Calculated properties

* tetragonal ordered In0.4Al0.6P (space group I-4m2, No. 119), at p = 3 GPa: DFT-PBEsol volume 21.5 Å³ per atom